Simulation summary

- rock-salt lithium iodide, -1.5% (001) biaxial strain: CHGNet 0.3.0+D3(BJ) (machine-learned potential) energy relative to the unstrained cell 1.977 meV/atom, mean in-plane stress, positive in tension -0.786 GPa
- BeTe (F-43m), +1.6% biaxial strain in the (001) plane: GFN1-xTB (tight binding) energy relative to the unstrained cell 5.070 meV/atom, mean in-plane stress, positive in tension 2.324 GPa
- rhombohedral BrKO<sub>3</sub> (R3m), under biaxial strain of +3.6% in the (0001) plane, other dimensions fixed: r²SCAN energy relative to the unstrained cell 6.683 meV/atom, mean in-plane stress, positive in tension 1.898 GPa
- zinc-blende gallium arsenide (F-43m), -4.5% (001) biaxial strain: PBE+D4 energy relative to the unstrained cell 36.17 meV/atom, mean in-plane stress, positive in tension -5.998 GPa
- antifluorite potassium telluride, uniaxial ε_[001] = +2%, ε<sub>⊥</sub> = 0: GGA-PBEsol energy relative to the unstrained cell 0.675 meV/atom, uniaxial stress, positive in tension 0.480 GPa
- tetragonal As<sub>2</sub>BGa (P-4m2), +1% (001) biaxial strain: MS2 energy relative to the unstrained cell 1.931 meV/atom, mean in-plane stress, positive in tension 2.453 GPa
- Pt (Fm-3m), +4.5% uniaxial strain along [110], other dimensions held: GFN1-xTB (tight binding) energy relative to the unstrained cell 17.01 meV/atom, uniaxial stress, positive in tension 6.439 GPa
- antifluorite sodium sulphide, under biaxial strain of +3% in the (110) plane, other dimensions fixed: PW91 energy relative to the unstrained cell 6.877 meV/atom, mean in-plane stress, positive in tension 1.801 GPa
- zinc-blende beryllium selenide, +1.2% [110] uniaxial strain: SCAN energy relative to the unstrained cell 1.032 meV/atom, uniaxial stress, positive in tension 1.657 GPa
- AlSb (F-43m), -1.5% uniaxial strain along [001]: PBEsol+SOC energy relative to the unstrained cell 1.102 meV/atom, uniaxial stress, positive in tension -0.770 GPa
- ZrO2 (P42/nmc), +3% uniaxial strain along [110]: DFT-LDA energy relative to the unstrained cell 13.54 meV/atom, uniaxial stress, positive in tension 13.20 GPa
- face-centered cubic silver, +1.5% (001) biaxial strain: EAM (force field) energy relative to the unstrained cell 1.631 meV/atom, mean in-plane stress, positive in tension 0.959 GPa
- cubic zinc oxide (F-43m), -1.2% (001) biaxial strain: PBE+D3 energy relative to the unstrained cell 1.356 meV/atom, mean in-plane stress, positive in tension -1.415 GPa
- tetragonal ordered Mg<sub>0.5</sub>Zn<sub>0.5</sub>O (P4/mmm), +1.2% (001) biaxial strain: rigid-ion Morse (force field) energy relative to the unstrained cell 2.634 meV/atom, mean in-plane stress, positive in tension 3.665 GPa
- rock-salt zirconium carbide (Fm-3m), -1.5% (001) biaxial strain: PET-OMAD-S (machine-learned potential) energy relative to the unstrained cell 10.16 meV/atom, mean in-plane stress, positive in tension -8.666 GPa
- trigonal BGaNP (P3m1), +3.6% (0001) biaxial strain: GGA-PBE energy relative to the unstrained cell 35.19 meV/atom, mean in-plane stress, positive in tension 12.01 GPa